First-principles data

ordered AgI0.25Br0.5Cl0.25 [No. 121] / r2SCAN+rVV10 shifted to the HSE06 gap / long-wavelength refractive index 2.01 / optical dielectric constant 4.02 / refractive index n (λ = 589 nm) 2.11 / long-wavelength birefringence 0.023 / birefringence at 589 nm 0.024 / direct absorption edge (α = 1 μm⁻¹) 2.48 eV
TlNbV2O8 [No. 62] / r2SCAN shifted to the HSE06 gap / long-wavelength refractive index 2.18 / optical dielectric constant 4.73 / refractive index n (λ = 589 nm) 2.28 / long-wavelength birefringence 0.029 / birefringence at 589 nm 0.026 / constringence 16
Cs8Ni3O8 [No. 12] / r2SCAN+U+rVV10 shifted to the HSE06 gap / long-wavelength refractive index 1.81 / optical dielectric constant 3.29 / refractive index n (λ = 589 nm) 1.89 / long-wavelength birefringence 0.224 / birefringence at 589 nm 0.305 / direct absorption edge (α = 1 μm⁻¹) 2.67 eV
Ti2FePtSb2 [No. 122] / r2SCAN shifted to the HSE06 gap / long-wavelength refractive index 4.08 / optical dielectric constant 16.7 / refractive index n (λ = 589 nm) 6.13 / long-wavelength birefringence 0.047 / birefringence at 589 nm 0.378 / direct absorption edge (α = 1 μm⁻¹) 2.00 eV
Bi2GeS4 [No. 62] / r2SCAN+rVV10 shifted to the HSE06 gap / long-wavelength refractive index 3.49 / optical dielectric constant 12.2 / refractive index n (λ = 589 nm) 4.44 / long-wavelength birefringence 0.237 / birefringence at 589 nm 0.155 / direct absorption edge (α = 1 μm⁻¹) 1.59 eV
CdSbAsO6 [No. 163] / r2SCAN shifted to the HSE06 gap / long-wavelength refractive index 1.91 / optical dielectric constant 3.65 / refractive index n (λ = 589 nm) 1.94 / long-wavelength birefringence 0.063 / birefringence at 589 nm 0.065 / constringence 38
RaPbCl4 [No. 123] / r2SCAN shifted to the HSE06 gap + SOC / long-wavelength refractive index 1.90 / optical dielectric constant 3.63 / refractive index n (λ = 589 nm) 1.96 / long-wavelength birefringence 0.011 / birefringence at 589 nm 0.014 / constringence 23
Y2NBr3 [No. 12] / r2SCAN+rVV10 shifted to the HSE06 gap / long-wavelength refractive index 2.07 / optical dielectric constant 4.27 / refractive index n (λ = 589 nm) 2.13 / long-wavelength birefringence 0.057 / birefringence at 589 nm 0.067 / constringence 22
C16H6CoN10 [P21/c] / r2SCAN+rVV10 shifted to the HSE06 gap / long-wavelength refractive index 1.72 / optical dielectric constant 2.96 / refractive index n (λ = 589 nm) 1.76 / long-wavelength birefringence 0.252 / birefringence at 589 nm 0.279 / constringence 26
KBiSn2Br8 [P2/m] / r2SCAN+rVV10 shifted to the HSE06 gap / long-wavelength refractive index 2.24 / optical dielectric constant 5.00 / refractive index n (λ = 589 nm) 2.45 / long-wavelength birefringence 0.113 / birefringence at 589 nm 0.254 / direct absorption edge (α = 1 μm⁻¹) 2.57 eV
TlAgB2Cl8 [No. 148] / r2SCAN shifted to the HSE06 gap + SOC / long-wavelength refractive index 1.86 / optical dielectric constant 3.46 / refractive index n (λ = 589 nm) 1.89 / long-wavelength birefringence 0.003 / birefringence at 589 nm 0.003 / constringence 39
C14H10Au2CuN6 [P21/c] / r2SCAN+rVV10 shifted to the HSE06 gap / long-wavelength refractive index 1.76 / optical dielectric constant 3.10 / refractive index n (λ = 589 nm) 1.79 / long-wavelength birefringence 0.096 / birefringence at 589 nm 0.105 / constringence 34
C24H12I4N2 [P-1] / r2SCAN+rVV10 shifted to the HSE06 gap / long-wavelength refractive index 2.15 / optical dielectric constant 4.63 / refractive index n (λ = 589 nm) 2.41 / long-wavelength birefringence 0.810 / birefringence at 589 nm 1.246 / direct absorption edge (α = 1 μm⁻¹) 2.33 eV
CoMn2(PO4)3 [No. 2] / r2SCAN+U shifted to the HSE06 gap / long-wavelength refractive index 1.99 / optical dielectric constant 3.97 / refractive index n (λ = 589 nm) 2.29 / long-wavelength birefringence 0.126 / birefringence at 589 nm 0.459 / direct absorption edge (α = 1 μm⁻¹) 2.29 eV
BaNdReN4 [No. 11] / r2SCAN shifted to the HSE06 gap / long-wavelength refractive index 2.37 / optical dielectric constant 5.60 / refractive index n (λ = 589 nm) 2.48 / long-wavelength birefringence 0.099 / birefringence at 589 nm 0.105 / constringence 15
Cs3RbCu2P2 [Pm] / r2SCAN+rVV10 shifted to the HSE06 gap / long-wavelength refractive index 2.49 / optical dielectric constant 6.20 / refractive index n (λ = 589 nm) 2.96 / long-wavelength birefringence 0.269 / birefringence at 589 nm 0.772 / direct absorption edge (α = 1 μm⁻¹) 1.77 eV